First-principles data

[r²SCAN+rVV10] t-phase HfO₂ (space group P42/nmc) with 3.12 cation% Mg and 6.25 cation% Ta, stress-free, one quasi-random Hf29Ta2MgO64 cell: effective coordination number of O = 3.2, mean bond length of O = 2.119 Å
[r²SCAN+rVV10] polar orthorhombic (Pca21) ZrO₂ with Si on 3.12% of the cation sites and Sn on 3.12% of the cation sites, stress-free, one quasi-random Zr30SiSnO64 cell: effective coordination number of O = 3.2, mean bond length of O = 2.114 Å
[r²SCAN+rVV10] t-phase Hf₀.₅Zr₀.₅O₂ (P42/nmc) doped with 6.25% Al (cation-site basis) and 3.12% F (anion-site basis), stress-free, one quasi-random Hf15Zr15Al2O62F2 cell: effective coordination number of O = 3.2, mean bond length of O = 2.111 Å, effective coordination number of F = 1.9, mean bond length of F = 2.068 Å
[r²SCAN+rVV10] La-doped polar orthorhombic Hf₀.₅Zr₀.₅O₂ (Pca2₁) with La on 12.5% of cation sites and charge-compensating vacancies on 3.12% of O sites, clamped to the polar phase's (001) plane at +2% biaxial strain, in its own lowest orientation, one quasi-random Hf14Zr14La4O62 cell (remark: the best-oriented polar phase is strongly distorted): effective coordination number of O = 3.1, mean bond length of O = 2.150 Å
[r²SCAN+rVV10] antipolar orthorhombic (Pbca) Hf₀.₅Zr₀.₅O₂ doped with 6.25 cat.% Sn, clamped to the polar phase's (111) plane at +2% biaxial strain, in its own lowest orientation, one quasi-random Hf15Zr15Sn2O64 cell: effective coordination number of O = 3.4, mean bond length of O = 2.155 Å
[r²SCAN+rVV10] Ti-doped polar orthorhombic Hf₀.₅Zr₀.₅O₂ (Pca2₁) with Ti on 12.5% of cation sites, clamped to the polar phase's (111) plane at 0% biaxial strain, in its own lowest orientation, one quasi-random Hf14Zr14Ti4O64 cell: effective coordination number of O = 3.3, mean bond length of O = 2.113 Å
[r²SCAN+rVV10] lithium and aluminum co-doped ZnO, hexagonal BN-like polymorph with planarity enforced, 25% and 25% of cation sites respectively, stress-free, one quasi-random Zn24Li12Al12O48 cell: effective coordination number of O = 4.1, mean bond length of O = 1.943 Å
[r²SCAN+rVV10] HfO₂ with the monoclinic P21/c structure and dual cation substitution by Mg (3.12%) and W (3.12%), stress-free, one quasi-random Hf30MgWO64 cell: effective coordination number of O = 3.4, mean bond length of O = 2.117 Å
[r²SCAN+rVV10] layered-hexagonal Al₀.₇₅Sc₀.₂₅N (constrained flat) with O at a 6.25% anion-site fraction and cation vacancies at a 2.08% cation-site fraction for charge balance, clamped to the wurtzite phase's (0001) plane at +3% biaxial strain, one quasi-random Al35Sc12N45O3 cell: effective coordination number of O = 3.0, mean bond length of O = 1.914 Å
[r²SCAN+rVV10] tetragonal (P42/nmc) ZrO2 with Sr on 6.25% of the cation sites and Nb on 12.5% of the cation sites, stress-free, one quasi-random Zr26Nb4Sr2O64 cell (remark: the tetragonal cell is distorted, and is tetragonal only on average): effective coordination number of O = 3.0, mean bond length of O = 2.113 Å
[r²SCAN+rVV10] Na/B co-doped zinc-blende ZnO (16.7% Na and 16.7% B, as fractions of cation sites), stress-free, one quasi-random Zn32Na8B8O48 cell: effective coordination number of O = 2.4, mean bond length of O = 1.695 Å